FeZn in Pm-3m; DFT-HSE06; density of electronic states g(E) within roughly 0.2 eV on either side of the Fermi level 0.319 states/eV per atom; electron spin polarization in an energy window around EF -38.02 %; maximum site-projected spin moment 3.273 Bohr magnetons
LaAu2Sn2 in I4/mmm, on the lattice of LaAu2Ge2; MS0; density of electronic states g(E) within roughly 0.2 eV on either side of the Fermi level 0.270 states/eV per atom
Y2NiMg in P4/mmm, on the lattice of Y2NiZn; LDA (VWN)+SOC; density of electronic states g(E) within roughly 0.2 eV on either side of the Fermi level 0.697 states/eV per atom
AlSnTi2 in I-4m2; DFT (LDA); density of electronic states g(E) within roughly 0.2 eV on either side of the Fermi level 0.654 states/eV per atom; avg. Fermi velocity vF 3.309 10⁵ m/s
VS2 in R-3m; DFT-r2SCAN; density of electronic states g(E) within roughly 0.2 eV on either side of the Fermi level 0.317 states/eV per atom; avg. Fermi velocity vF 1.580 10⁵ m/s; electron spin polarization in an energy window around EF 58.85 %; maximum site-projected spin moment 1.135 Bohr magnetons
LaNiP in I41md, fixed LaNiAs cell; DFT-PBEsol; density of electronic states g(E) within roughly 0.2 eV on either side of the Fermi level 0.531 states/eV per atom
PdSnZr in P63mc; DFT-HSE06; density of electronic states g(E) within roughly 0.2 eV on either side of the Fermi level 0.194 states/eV per atom
AgBi2In2Ni in F222; DFT-HSE06; density of electronic states g(E) within roughly 0.2 eV on either side of the Fermi level 0.417 states/eV per atom
Cd2LaPt2 in I4/mmm, fixed LaPt2Sn2 cell; MS-PBEl; density of electronic states g(E) within roughly 0.2 eV on either side of the Fermi level 0.649 states/eV per atom
ZrTiGe2Si2 in C2/m; SOGGA; density of electronic states g(E) within roughly 0.2 eV on either side of the Fermi level 0.579 states/eV per atom
Co8Pd in I4/mmm; DFT-HSE06 (remark: doubtful: the cell isn't fully relaxed); density of electronic states g(E) within roughly 0.2 eV on either side of the Fermi level 0.249 states/eV per atom; electron spin polarization in an energy window around EF -19.74 %; maximum site-projected spin moment 2.131 Bohr magnetons
AgCuHfPt in I-4m2; DFT (LDA); density of electronic states g(E) within roughly 0.2 eV on either side of the Fermi level 0.488 states/eV per atom; avg. Fermi velocity vF 2.998 10⁵ m/s
SbTaTi in I4/mmm, sheared by +5.4% between the [001] and [110] axes; DFT-HSE06; density of electronic states g(E) within roughly 0.2 eV on either side of the Fermi level 0.414 states/eV per atom; E_strained − E_unstrained 6.534 meV per atom; shear stress component 2.019 GPa
Ge5Sn in Imm2, +4.5% biaxial strain parallel to (010), zero out-of-plane strain; DFT-PBEsol; density of electronic states g(E) within roughly 0.2 eV on either side of the Fermi level 0.082 states/eV per atom; E_strained − E_unstrained 41.70 meV per atom; mean in-plane normal stress in the tension-positive convention 5.376 GPa
La2PtSe in R-3m; DFT-r2SCAN; density of electronic states g(E) within roughly 0.2 eV on either side of the Fermi level 0.623 states/eV per atom; free-carrier plasma energy averaged over all directions 2.351 eV; ωp (basal plane) 2.671 eV; unscreened plasma frequency along c 1.520 eV; product of resistivity and electron mean free path, averaged over directions 36.71 10⁻¹⁶ Ω m²; (ρλ)_ab 28.68 10⁻¹⁶ Ω m²
IPRb4 in R-3m; DFT-PBEsol; density of electronic states g(E) within roughly 0.2 eV on either side of the Fermi level 0.503 states/eV per atom; G_VRH 4.53 GPa; Hill-averaged Young's modulus 11.67 GPa; elastic tensor component C11 16.98 GPa; elastic tensor component C12 7.78 GPa; elastic tensor component C13 5.92 GPa